Calculated properties

When Na2ZnGe [Cmcm, no. 63] is calculated with PBE, the formation energy is -0.15 eV atom⁻¹.

When NaGaH4 [Cmcm, no. 63] is calculated with r2SCAN, the formation energy is -0.17 eV atom⁻¹.

When CsBaCuC4 [R3m] is calculated with HSE06, the calculated min. direct gap is 4.20 eV.

When CsBe4SbAs2 [P4/mmm, no. 123] is calculated with r2SCAN+rVV10, the volume per atom is 19.9 Å^3/atom.

We ran r2SCAN+rVV10 on Nb4N5 [I4/m, no. 87] and found that its net spin moment is 0.00 μB per atom.

We ran r2SCAN on NiTc2O8 [P-3] (remark: the magnetic order is undecided) and found that its net spin moment is 0.18 μB per atom.

When KAgCO3 [Ibca] is calculated with r2SCANh, the net spin moment is 0.00 μB per atom.

We ran HSE06 on La6Sn3I2Cl4 [P-3m1, no. 164] and found that its calculated band gap is 0.58 eV.

We ran r2SCAN on Hf3Co2IrSn3 [P-62m, no. 189] and found that its calculated band gap is 0.00 eV.

We ran r2SCAN on Nb3Co10Al8Ge3 [P-4m2] and found that its volume per atom is 13.2 Å^3/atom.

We ran HSE06 on NaLiC2O4 [P1, no. 1] and found that its formation energy is -1.60 eV atom⁻¹.

We ran r2SCAN on GdPt2Be [Pnma, no. 62] and found that its volume per atom is 16.4 Å^3/atom.

We ran r2SCAN+rVV10 on NaInBr2 [Cmcm, no. 63] and found that its calculated density is 4.27 g/cm3, its E_compound − E_competing phases is 27 meV per atom and its cohesive energy per atom is 2.93 eV atom⁻¹.

We ran PBE on Ca2Ti2Ni3Si3 [Pm, no. 6] and found that its formation energy is -0.65 eV atom⁻¹.

When CsSrBr3 [Pnma, no. 62] is calculated with r2SCAN+rVV10, the net spin moment is 0.00 μB per atom.

When TlNO2 [P3_121, no. 152] is calculated with HSE06, the calculated min. direct gap is 2.85 eV.

We ran HSE06 on Li6ZnON2 [R-3m, no. 166] and found that its calculated band gap is 2.35 eV.

We ran r2SCAN on Na5RhSb2 [Ibam, no. 72] and found that its calculated density is 4.02 g/cm3, its E_compound − E_competing phases is 197 meV per atom, its cohesive energy per atom is 2.32 eV atom⁻¹ and its total DOS at the Fermi energy is 0.46 per eV per atom.

We ran r2SCAN+rVV10 on ordered As2Te0.5Se2.5 [P1, no. 1] and found that its formation energy is -0.07 eV atom⁻¹.

We ran PBE on Li7MgSi2 [P2_1/m, no. 11] and found that its net spin moment is 0.00 μB per atom.

We ran r2SCAN on Li5CrBr8 [Cmmm, no. 65] (remark: the magnetic order is undecided) and found that its net spin moment is 0.21 μB per atom.

We ran PBE on La3Pt4 [I-43d, no. 220] and found that its net spin moment is 0.00 μB per atom.

When GdCr2Ge2 [I4/mmm, no. 139] is calculated with r2SCAN, the volume per atom is 18.3 Å^3/atom.

When Ba2AgBSe4 [I-42m] is calculated with PBE, the volume per atom is 26.3 Å^3/atom.